Calculated properties

Formula	Symmetry	Functional	Remark	Formation energy per atom [eV atom⁻¹]
tetragonal CoPt₃	I4/mmm, #139	PET-OMat-S (machine-learned potential)	-	-0.1
Zn3MgS4	Cmmm	DFT (PBEsol)	-	-0.8
Hf4AuCuC2	P-6m2	MACE-MPA-0 (machine-learned potential)	-	-0.6
triclinic C₉H₇P₃	P1̄, #2	r2SCAN+D3(BJ)	-	0.3
tetragonal LaCoSi	P4/nmm, #129	DFT-LDA	doubtful: it includes the strain energy of another functional's geometry	-0.7
TaCo	P21/m	r2SCAN meta-GGA	-	-0.1
trigonal Hf₃TaS₅Te₃	P3m1, #156	rev-vdW-DF2	-	-1.2
SnGeO4	P21/c	r2SCAN meta-GGA	-	-1.8
rhombohedral Bi₂Sn₃As₆	R3m, #160	MACE-MPA-0 (machine-learned potential)	-	0.0
orthorhombic Hf₂ZnAl	Pmmm, #47	GAM	-	-0.2
Ta2MoFe	Fm-3m	r2SCAN meta-GGA	-	-0.1
monoclinic GaSeF	C2/m, #12	vdW-DF-cx	-	-1.5
BaSrScFeO6	F-43m	DFT (PBEsol)	-	-2.6
α-TiPt	-	DFT-LDA	-	-1.0
rhombohedral Ba₂PdS	R3̄m, #166	HSE06 hybrid DFT	-	-1.4
orthorhombic TiIrO₄	Pmmm, #47	r2SCAN meta-GGA	-	-2.1
monoclinic TaZrCoSi₂	C2/m, #12	MS-PBEl	doubtful: it includes the strain energy of another functional's geometry	-0.7
MgZn6Te7	R3m	DFT (PBEsol)	-	-0.5
Al4ZrGeO10	Amm2	DFT-LDA	doubtful: it includes the strain energy of another functional's geometry	-3.2
trigonal AgCoCu₂Al₆	P3m1, #156	DFT-LDA	doubtful: it includes the strain energy of another functional's geometry	-0.3
rhombohedral SbBPAs	R3m, #160	r2SCAN-L	doubtful: it includes the strain energy of another functional's geometry	0.0
rhombohedral MnFe₃Pb₄	R3, #146	TM	doubtful: it includes the strain energy of another functional's geometry	0.5
tetragonal VIr₃	I4/mmm, #139	r2SCAN meta-GGA	-	-0.4
Hf2TiAl3C2	P3m1	DFT (PBEsol)	-	-0.1
trigonal TaSiAs	P3₁12, #151	SCAN	doubtful: it includes the strain energy of another functional's geometry	-0.2
monoclinic Zr₂SnSSe₅	Cm, #8	rev-vdW-DF2	-	-1.0
tetragonal SrAgAsS₄	I4̄, #82	r2SCAN meta-GGA	-	-0.7
trigonal BaRhTeO₆	P312, #149	DFT (PBEsol)	-	-1.6
hexagonal Nb₂RuTi₃	P6₃/mmc, #194	PET-OMat-S (machine-learned potential)	-	-0.2
AgP3O8	C2/m	DFT (PBEsol)	-	-1.9
FrCsNaSb	P-3m1	LAK	doubtful: it includes the strain energy of another functional's geometry	-0.5
trigonal MgZn₅Se₄Te₂	P31m, #157	r2SCAN+D3(BJ)	doubtful: it includes the strain energy of another functional's geometry	-0.8